{"formula": "Cl segregated at the Σ9 (221)[1-10] symmetric tilt grain boundary in fcc Cu", "case": "area per solute atom of 0.77 nm²", "xc": "DFT (r2SCAN)", "remark": "this method missed its lab check", "segregation energy at the preferred site with respect to the substitutional position in bulk Cu (negative = exothermic) [eV]": -0.78}